Y$_{3}$InO$_{6}$ (Cmc2$_{1}$), (110) surface by DFT (r2SCAN) -> surface energy 1.05 J/m²
Pb$_{2}$PtO$_{6}$ (P4$_{2}$/mnm), (101) surface by DFT (r2SCAN) -> surface energy 1.15 J/m²
In$_{4}$SnTe$_{7}$ (Pmn2$_{1}$), (100) surface by r2SCAN+rVV10 -> surface energy 0.31 J/m²
BaTe$_{2}$O$_{6}$ (Cmcm), (021) surface by DFT (r2SCAN) (remark: may be polar) -> surface energy 0.81 J/m²
Ba$_{2}$Zn$_{2}$Sb$_{2}$O (P6$_{3}$/mmc), (11-20) surface by DFT (r2SCAN) -> surface energy 0.65 J/m²
CuRuO4 (Pnc2), (001) surface by DFT (r2SCAN) -> surface energy 0.87 J/m²
Ni2HfSb (P63/mmc), (10-11) surface, no spin by DFT (r2SCAN) -> surface energy 1.76 J/m²
As$_{2}$S$_{5}$ (Fdd2), (331) surface by r2SCAN+rVV10 (remark: perhaps lowered by a distortion) -> surface energy 0.33 J/m²
SmSbS (P4/nmm), (201) surface by DFT (r2SCAN) -> surface energy 0.59 J/m²
MgAg$_{5}$ (Cmmm), (001) surface by DFT (r2SCAN) -> surface energy 1.02 J/m²
Tb$_{2}$RhAl$_{3}$ (R-3m), (21-31) surface by DFT (r2SCAN) -> surface energy 1.47 J/m²
Hg$_{2}$GeSiP$_{4}$ (I-4), (121) surface by DFT (r2SCAN) -> surface energy 0.71 J/m²